Simulation summary

## Mg₂CaSb₂ (P3̄m1)
a model fitted to full electron-phonon transport (PBEsol, on bands fitted to HSE06's, with spin-orbit coupling) results
highest direction-averaged hole power factor (PF), modeled by a fit to full matrix elements: 6.6 μW/(cm K²)

## SnMgP₂ (I4̄2d)
a model fitted to full electron-phonon transport (PBEsol, on bands fitted to HSE06's, with spin-orbit coupling) results
highest direction-averaged hole power factor (PF), modeled by a fit to full matrix elements: 12 μW/(cm K²)

## ullmannite-type IrSbS
a model fitted to full electron-phonon transport (PBEsol, on bands fitted to HSE06's, with spin-orbit coupling) results
highest direction-averaged hole power factor (PF), modeled by a fit to full matrix elements: 41 μW/(cm K²)

## Cd2SnSiP4 (I-4)
a model fitted to full electron-phonon transport (PBEsol, on bands fitted to HSE06's, with spin-orbit coupling) results
highest direction-averaged hole power factor (PF), modeled by a fit to full matrix elements: 22 μW/(cm K²)

## half-Heusler SnAuSc
a model fitted to full electron-phonon transport (PBEsol, on bands fitted to HSE06's, with spin-orbit coupling) results
highest direction-averaged hole power factor (PF), modeled by a fit to full matrix elements: 64 μW/(cm K²)

## defect chalcopyrite cadmium aluminum selenide
a model fitted to full electron-phonon transport (PBEsol, on bands fitted to HSE06's, with spin-orbit coupling) results
highest direction-averaged hole power factor (PF), modeled by a fit to full matrix elements: 6.8 μW/(cm K²)

## Sc₂CaSe₄ (Fd3̄m)
a model fitted to full electron-phonon transport (PBEsol, on bands fitted to HSE06's, with spin-orbit coupling) results
highest direction-averaged hole power factor (PF), modeled by a fit to full matrix elements: 4.4 μW/(cm K²)

## ordered Mg₀.₂₅Cd₀.₇₅S (P4̄3m)
a model fitted to full electron-phonon transport (PBEsol, on bands fitted to HSE06's, with spin-orbit coupling) results
highest direction-averaged hole power factor (PF), modeled by a fit to full matrix elements: 10 μW/(cm K²)

## BeZnSe₂ (I4̄2d)
a model fitted to full electron-phonon transport (PBEsol, on bands fitted to HSE06's, with spin-orbit coupling) results
highest direction-averaged hole power factor (PF), modeled by a fit to full matrix elements: 12 μW/(cm K²)

## pyrite-type CdS₂ (Pa3̄)
a model fitted to full electron-phonon transport (PBEsol, on bands fitted to HSE06's) results
highest direction-averaged hole power factor (PF), modeled by a fit to full matrix elements: 11 μW/(cm K²)

## Be₂Ge₂As₃P (C2)
a model fitted to full electron-phonon transport (PBEsol, on bands fitted to HSE06's, with spin-orbit coupling) results
highest direction-averaged hole power factor (PF), modeled by a fit to full matrix elements: 25 μW/(cm K²)
highest direction-averaged electron power factor (PF), modelled by a fit to full matrix elements: 20 μW/(cm K²)

## Cd₂MgS₃ (Cmc2₁)
a model fitted to full electron-phonon transport (PBEsol, on bands fitted to HSE06's, with spin-orbit coupling) results
highest direction-averaged hole power factor (PF), modeled by a fit to full matrix elements: 7.7 μW/(cm K²)

## Cd₃Te₂S (Imm2), carriers: holes
a model fitted to full electron-phonon transport (PBEsol, on bands fitted to HSE06's, with spin-orbit coupling) results
remark: not converged
highest direction-averaged hole power factor (PF), modeled by a fit to full matrix elements: 7.9 μW/(cm K²)

## RbNbO3 (P4mm)
a model fitted to full electron-phonon transport (PBEsol, on bands fitted to HSE06's) results
highest direction-averaged hole power factor (PF), modeled by a fit to full matrix elements: 2.5 μW/(cm K²)

## antiperovskite Mg₃SbN, carriers: holes
a model fitted to full electron-phonon transport (PBEsol, on bands fitted to HSE06's, with spin-orbit coupling) results
highest direction-averaged hole power factor (PF), modeled by a fit to full matrix elements: 13 μW/(cm K²)

## ordered ZnTe₀.₅Se₀.₅ (I4̄2d)
a model fitted to full electron-phonon transport (PBEsol, on bands fitted to HSE06's, with spin-orbit coupling) results
highest direction-averaged hole power factor (PF), modeled by a fit to full matrix elements: 11 μW/(cm K²)

## RhAsS (P2₁3)
a model fitted to full electron-phonon transport (PBEsol, on bands fitted to HSE06's, with spin-orbit coupling) results
highest direction-averaged hole power factor (PF), modeled by a fit to full matrix elements: 58 μW/(cm K²)

## SnZn₂SiP₄ (I4̄)
a model fitted to full electron-phonon transport (PBEsol, on bands fitted to HSE06's, with spin-orbit coupling) results
highest direction-averaged hole power factor (PF), modeled by a fit to full matrix elements: 23 μW/(cm K²)

## AlSe (P63/mmc)
a model fitted to full electron-phonon transport (PBEsol, on bands fitted to HSE06's, with spin-orbit coupling) results
highest direction-averaged hole power factor (PF), modeled by a fit to full matrix elements: 7.9 μW/(cm K²)

## BaRb₂Br₄ (I4̄2d)
a model fitted to full electron-phonon transport (PBEsol, on bands fitted to HSE06's, with spin-orbit coupling) results
highest direction-averaged hole power factor (PF), modeled by a fit to full matrix elements: 0.7 μW/(cm K²)

## wurtzite aluminum nitride
a model fitted to full electron-phonon transport (PBEsol, on bands fitted to HSE06's) results
highest direction-averaged hole power factor (PF), modeled by a fit to full matrix elements: 18 μW/(cm K²)

## huntite-type erbium aluminum borate
a model fitted to full electron-phonon transport (PBEsol, on bands fitted to HSE06's) results
highest direction-averaged hole power factor (PF), modeled by a fit to full matrix elements: 1.0 μW/(cm K²)
highest direction-averaged electron power factor (PF), modelled by a fit to full matrix elements: 3.1 μW/(cm K²)

## Al₃AgP₂Te₂ (P4̄m2)
a model fitted to full electron-phonon transport (PBEsol, on bands fitted to HSE06's, with spin-orbit coupling) results
highest direction-averaged hole power factor (PF), modeled by a fit to full matrix elements: 17 μW/(cm K²)

## Sn₂O₃ (tin sesquioxide) (R3̄)
a model fitted to full electron-phonon transport (PBEsol, on bands fitted to HSE06's) results
highest direction-averaged hole power factor (PF), modeled by a fit to full matrix elements: 4.5 μW/(cm K²)

## AlSb (F-43m)
a model fitted to full electron-phonon transport (PBEsol, on bands fitted to HSE06's, with spin-orbit coupling) results
highest direction-averaged hole power factor (PF), modeled by a fit to full matrix elements: 25 μW/(cm K²)

## zinc-blende indium phosphide (F4̄3m)
a model fitted to full electron-phonon transport (PBEsol, on bands fitted to HSE06's, with spin-orbit coupling) results
highest direction-averaged hole power factor (PF), modeled by a fit to full matrix elements: 24 μW/(cm K²)

## Al₃CuP₂Se₂ (P4̄m2)
a model fitted to full electron-phonon transport (PBEsol, on bands fitted to HSE06's, with spin-orbit coupling) results
remark: not converged
highest direction-averaged hole power factor (PF), modeled by a fit to full matrix elements: 13 μW/(cm K²)

## defect chalcopyrite CdAl2Te4 (I-4)
a model fitted to full electron-phonon transport (PBEsol, on bands fitted to HSE06's, with spin-orbit coupling) results
highest direction-averaged hole power factor (PF), modeled by a fit to full matrix elements: 6.3 μW/(cm K²)

## CdMgGe₂P₄ (I4̄)
a model fitted to full electron-phonon transport (PBEsol, on bands fitted to HSE06's, with spin-orbit coupling) results
highest direction-averaged hole power factor (PF), modeled by a fit to full matrix elements: 12 μW/(cm K²)

## ScNaTe₂ (R3̄m)
a model fitted to full electron-phonon transport (PBEsol, on bands fitted to HSE06's, with spin-orbit coupling) results
remark: not converged
highest direction-averaged hole power factor (PF), modeled by a fit to full matrix elements: 4.9 μW/(cm K²)

## ordered In₀.₇₅Al₀.₂₅P (I4̄2m), carriers: holes
a model fitted to full electron-phonon transport (PBEsol, on bands fitted to HSE06's, with spin-orbit coupling) results
highest direction-averaged hole power factor (PF), modeled by a fit to full matrix elements: 20 μW/(cm K²)

## zinc-blende ZnS (F4̄3m)
a model fitted to full electron-phonon transport (PBEsol, on bands fitted to HSE06's, with spin-orbit coupling) results
highest direction-averaged hole power factor (PF), modeled by a fit to full matrix elements: 11 μW/(cm K²)